At the RPBE//rev-vdW-DF2 level, Rh(C2H4)2(acac) adsorbed on Rh(111) precovered with 1.3 acac per nm² (1.57 nm² cell, acac: acetylacetonate) (remark: the same calculation in rev-vdW-DF2 missed its lab check on clean surfaces; it may split as it lands) shows a change in E_ads with respect to the pristine surface (positive = less strongly bound) of 0.59 eV. According to optB88-vdW//rev-vdW-DF2, SiHI2 adsorbed on Ni/Si-terminated NiSi(111) precovered with 1.9 Me-amd per nm² (1.54 nm² cell, Me-amd: N,N'-dimethylacetamidinate) (remark: the same calculation in rev-vdW-DF2 missed its lab check on clean surfaces; the layer rearranges into a higher form than its reference, and a lower one may exist; an adsorbed state may be short-lived; the search may have missed a lower arrangement of the layer; the clean surface's cell may differ in width) has a change in E_ads with respect to the pristine surface (positive = less strongly bound) of -0.02 eV. At the r2SCAN+rVV10//rev-vdW-DF2 level, CH3CH2O on Mo(110) precovered with 1.7 ethylbenzene molecules per nm² (1.75 nm² cell, PhEt: ethylbenzene) (remark: the same calculation in rev-vdW-DF2 missed its lab check on clean surfaces; the search may have missed a lower arrangement of the layer; the clean surface's cell may differ in width) shows a change in E_ads with respect to the pristine surface (positive = less strongly bound) of 0.25 eV. At the rev-vdW-DF2 level, IrCl(CO)3 adsorbed on Ir(111) already carrying 6.8 Cl adatoms per square nanometre (lateral cell area: 1.03 nm²) (remark: this method missed its lab check on clean surfaces; it may split as it lands) shows a change in E_ads with respect to the pristine surface (positive = less strongly bound) of 1.61 eV. At the RPBE//rev-vdW-DF2 level, Ru(CH2CHCHCH2) adsorbed on Ru(10-15) already carrying 8.9 O adatoms per square nanometre (lateral cell area: 1.35 nm²) (remark: the same calculation in rev-vdW-DF2 missed its lab check on clean surfaces; the layer rearranges into a higher form than its reference, and a lower one may exist; the search may have missed a lower arrangement of the layer; it binds differently on the clean surface) shows a change in E_ads with respect to the pristine surface (positive = less strongly bound) of 1.31 eV. At the optB88-vdW//rev-vdW-DF2 level, MoF5 adsorbed on Si-terminated tetragonal MoSi2(112) precovered with 5.6 I per nm² (1.24 nm² cell) (remark: the same calculation in rev-vdW-DF2 missed its lab check on clean surfaces; the surface itself rearranges; the layer rearranges into a higher form than its reference, and a lower one may exist; the search may have missed a lower arrangement of the layer; it binds differently on the clean surface) shows a change in E_ads with respect to the pristine surface (positive = less strongly bound) of 1.72 eV. According to optB88-vdW//rev-vdW-DF2, SiH3SiHSiH3 adsorbed on Cl-precovered (9.2 nm⁻²) Si-terminated TaSi2(10-12) (lateral cell area: 1.53 nm²) (remark: the same calculation in rev-vdW-DF2 missed its lab check on clean surfaces; the surface itself rearranges; the layer rearranges into a higher form than its reference, and a lower one may exist; an adsorbate has partly split; an adsorbed state may be short-lived; the layer has a lower arrangement that the search missed; may include a further rebuilding of the surface; the layer is metastable) has a change in E_ads with respect to the pristine surface (positive = less strongly bound) of 1.70 eV. According to RPBE//rev-vdW-DF2, the Al(CH3)3 adsorbate on the Al termination of Al3Ti(110) with an existing CH3 adlayer (8.6 CH3 nm⁻²) (lateral cell area: 1.4 nm²) (remark: the same calculation in rev-vdW-DF2 missed its lab check on clean surfaces; the surface itself rearranges; the layer rearranges into a lower form than its reference; an adsorbed state may be short-lived; it may split as it lands; the layer has a lower arrangement that the search missed; the layer is metastable; it binds differently on the clean surface) has a change in E_ads with respect to the pristine surface (positive = less strongly bound) of 0.19 eV. According to rev-vdW-DF2, CH3 adsorbed on Al-terminated RuAl(100) precovered with 2.5 Me-amd per nm² (1.61 nm² cell, Me-amd: N,N'-dimethylacetamidinate) (remark: this method missed its lab check on clean surfaces; the clean surface's cell may differ in width) has a change in E_ads with respect to the pristine surface (positive = less strongly bound) of -0.04 eV. At the RPBE//rev-vdW-DF2 level, Si3H8 adsorbed on Si-terminated CoSi2(111) precovered with 2.7 Me-amd per nm² (1.49 nm² cell, Me-amd: N,N'-dimethylacetamidinate) (remark: the same calculation in rev-vdW-DF2 missed its lab check on clean surfaces; the layer has a lower arrangement that the search missed; the clean surface's cell may differ in width) shows a change in E_ads with respect to the pristine surface (positive = less strongly bound) of 0.19 eV. According to r2SCAN+rVV10//rev-vdW-DF2, AlH3(N(CH3)3) adsorbed on Al-terminated θ-CuAl2(001) precovered with 3.3 (Cp) per nm² (lateral cell area: 1.83 nm²) (remark: the same calculation in rev-vdW-DF2 missed its lab check on clean surfaces; the surface itself rearranges; an adsorbed state may be short-lived; the search may have missed a lower arrangement of the layer; the clean surface's cell may differ in width) has a change in E_ads with respect to the pristine surface (positive = less strongly bound) of 0.95 eV. According to rev-vdW-DF2, atomic Cl adsorbed on Co/Si-terminated CoSi(100) precovered with 1.9 (EtCp) per nm² (lateral cell area: 1.56 nm²) (remark: this method missed its lab check on clean surfaces; the clean surface's cell may differ in width) has a change in E_ads with respect to the pristine surface (positive = less strongly bound) of -0.12 eV. At the optB88-vdW//rev-vdW-DF2 level, SiH3Cl adsorbed on Si-terminated NbSi2(10-12) precovered with 3.9 N(CH3)2 per nm² (1.53 nm² cell) (remark: the same calculation in rev-vdW-DF2 missed its lab check on clean surfaces; an adsorbed state may be short-lived; it binds differently on the clean surface) shows a change in E_ads with respect to the pristine surface (positive = less strongly bound) of 0.42 eV. At the optB88-vdW//rev-vdW-DF2 level, AlCl3 adsorbed on I-precovered (5.7 nm⁻²) Al-terminated Al3Ta(110) (lateral cell area: 1.4 nm²) (remark: the same calculation in rev-vdW-DF2 missed its lab check on clean surfaces; it binds differently on the clean surface) shows a change in E_ads with respect to the pristine surface (positive = less strongly bound) of 1.06 eV. At the r2SCAN+rVV10//rev-vdW-DF2 level, SiH2I/CO-covered δ-Ni2Si(100) (b < a < c, Ni-terminated, 5.7 CO/nm²) (lateral cell area: 1.05 nm²) (remark: the same calculation in rev-vdW-DF2 missed its lab check on clean surfaces; the layer rearranges into a higher form than its reference, and a lower one may exist; a pose with a barely broken bond is lower; an adsorbed state may be short-lived) shows a change in E_ads with respect to the pristine surface (positive = less strongly bound) of 0.89 eV. According to r2SCAN+rVV10//rev-vdW-DF2, HI adsorbed on Si-terminated tetragonal WSi2(112) precovered with 6.4 I per nm² (1.24 nm² cell) (remark: the same calculation in rev-vdW-DF2 missed its lab check on clean surfaces; the surface itself rearranges; an adsorbed state may be short-lived) has a change in E_ads with respect to the pristine surface (positive = less strongly bound) of 0.05 eV. According to optB88-vdW//rev-vdW-DF2, Si3H8 on the Si-terminated IrSi(011) surface (axes b < a < c) with a precoverage of 7.6 Cl per nm² (lateral cell area: 1.57 nm²) (remark: the same calculation in rev-vdW-DF2 missed its lab check on clean surfaces; an adsorbed state may be short-lived; it may split as it lands; it binds differently on the clean surface) has a change in E_ads with respect to the pristine surface (positive = less strongly bound) of 0.11 eV.